## interstitial H in amorphous In-Nb oxide (In:Nb = 5:1), charge -1, as a hydroxyl whose O is bonded to In at 2.10 Å, In at 2.16 Å, with the next O 1.49 Å from H
DFT (r2SCAN) results
remark: a learned potential made the glass; this method's wavenumbers just missed their lab check
harmonic O-H stretching frequency: 2604 1/cm
O–H bond distance: 1.022 Å
Bader net charge on hydrogen: 0.62 e

## monoclinic Ga<sub>2</sub>O<sub>3</sub>, Ca incorporated on the Ga sublattice paired with Cl incorporated on the O sublattice, charge +1, spin 1/2, on the O site with 3 Ga at a mean 1.91 Å and the Ga site with 6 O at a mean 2.00 Å, about C1 symmetry, nucleus: O with 3 Ga at 1.86 to 1.96 Å, 2.71 Å from the atom with the most spin
r2SCAN on HSE06 geometries results
remark: in a test radical the isotropic part was over 25% off the all-electron value
¹⁷O hyperfine coupling (A<sub>xx</sub> + A<sub>yy</sub> + A<sub>zz</sub>)/3: -11.4 MHz
A<sub>dip</sub>(¹⁷O) (A∥ = A<sub>iso</sub> + 2A_dip): -11.8 MHz

## Hf interstitial in a-Ta<sub>50</sub>Si<sub>20</sub>N<sub>30</sub>, relaxed from the largest voids, mean over sites
RPBE on r2SCAN geometries results
remark: the same calculation in r2SCAN missed its lab check; a learned potential made the glass; other atoms move most in some hops; a lower path may be missing; single hops understate the barrier to diffusion
lowest hopping barrier (single jump): 2.36 eV

## amorphous Ga-Zn oxide (Ga:Zn = 5:1), O atom (of a hydroxyl; neighbours Ga at 1.83 Å (which has 4 O), Ga at 2.06 Å (5 O); H at 0.973 Å; 0.97 Å from the defect) at interstitial H (charge +1; as a hydroxyl; nearest metals Ga at 2.4 Å, Zn at 2.6 Å, Ga at 2.6 Å, Zn at 3.1 Å and Ga at 3.1 Å)
HSE06 on r2SCAN geometries results
remark: such values missed their lab check; a learned potential made the glass; includes a lasting rearrangement of the glass; the sign means little, as η is near 1
C_Q(¹⁷O): 6.93 MHz
quadrupole asymmetry parameter η: 0.92

## amorphous Hf2Si2O5N2, reaction Hf-O + H2 → Hf-H + H-O of one molecule with one Hf-O bond, at one 2.21 Å bond picked for a low transition state, with the attacked Hf bonded to 6 O, and the leaving O to 3 Hf at angles of 99° and 137° to the bond
r2SCAN+rVV10 results
remark: this method missed its lab check on reaction energies; a learned potential made the glass; other bonds change too; the search is unsure in glasses with a metal; the attacked bond doesn't fully break
energy of reaction from the separated gas molecule and glass, negative when energetically favored: 0.18 eV

## W (Im-3m), random distribution of Ti on the W sublattice, 3.0 per 100 lattice sites
DFT (PBEsol) results
root-mean-square displacement of atoms from their ideal lattice positions: 0.01 Å
greatest principal strain in any simulation cell with respect to the perfect crystal of equal volume, uncertain by ≤2 points: 0.1 %

## amorphous indium gallium zinc oxide with an atomic ratio of In:Ga:Zn = 10:1:1, O atom (of a hydroxyl; neighbours In at 2.19 Å (which has 6 O), In at 2.20 Å (4 O); H at 0.992 Å; 0.99 Å from the defect) at interstitial H (charge -1; as a hydroxyl; nearest metals In at 2.7 Å, In at 2.8 Å, In at 2.8 Å, In at 3.0 Å and In at 3.0 Å)
DFT (r2SCAN) results
remark: such values missed their lab check; a learned potential made the glass; metals trap two of the electrons, and in HSE06 such forms are almost never as stable as charge +1; includes a lasting rearrangement of the glass; the sign means little, as η is near 1
C_Q(¹⁷O): 5.01 MHz
quadrupole asymmetry parameter η: 0.93

## hexagonal La<sub>2</sub>O<sub>3</sub>, Zr incorporated on the La sublattice paired with an O self-interstitial, charge 0, spin 1/2, about Cs symmetry, nucleus: Zr with 5 O at 2.01 to 2.13 Å, part of the defect, 3.33 Å from the atom with the most spin
r2SCAN on HSE06 geometries results
remark: this charge is never the stable one
C<sub>Q</sub>(⁹¹Zr): 55.8 MHz
spin density integrated over the atom's Voronoi cell: 0.000 electrons

## the reaction Rh(C2H4)2(acac)* → Rh(C2H4)2* + acac* on Rh(211) precovered with 4.5 Si per nm², 1.78 nm² cell, acac: acetylacetonate
harmonic transition-state theory on optB88-vdW//rev-vdW-DF2 results
remark: the same calculation in rev-vdW-DF2 missed its lab check on clean surfaces' barriers; may be too fast, as any rise to the separated fragments isn't counted
log10(k<sub>1</sub>/s⁻¹), forward step, T = 200 °C: 9.2
log10(k<sub>1</sub>/s⁻¹), forward step, T = 300 °C: 10.0
log10(k<sub>1</sub>/s⁻¹), forward step, T = 400 °C: 10.7
log₁₀ of the surface reaction probability per collision from the gas phase at 300 °C: 0.0

## CMo<sub>2</sub> (Pbcn), Sb incorporated on the Mo sublattice
PBEsol on r2SCAN geometries results
remark: not checked against measurements
Sb impurity formation energy, referenced to bulk Sb and bulk Mo: 3.92 eV

## amorphous indium gallium zinc oxide with an atomic ratio of In:Ga:Zn = 2:3:1, O atom (bonded to 1 In and 2 Ga; 3.82 Å from the defect) at an O vacancy holding one H (charge +1; as H on metal; the missing O was bonded to 3 In; nearest metals In at 2.0 Å, In at 2.1 Å, In at 2.4 Å, Ga at 3.1 Å and Zn at 3.3 Å)
HSE06 on r2SCAN geometries results
remark: such values missed their lab check; a learned potential made the glass; the sign means little, as η is near 1
C_Q(¹⁷O): -5.58 MHz

## pristine GaAs(110), surface As atom (bonded to 2 Ga, and to O of the adsorbate; 0.2 Å above the adsorbate-free surface's top heavy atom) beside adsorbed atomic O, coverage 0.74 per nm²
r2SCAN on r2SCAN+rVV10 geometries results
remark: a bond of the surface opens
atoms-in-molecules (AIM) charge on As in the ground state: 0.25 e
Bader charge on As in the core-hole state, including the charge of the hole: 0.17 e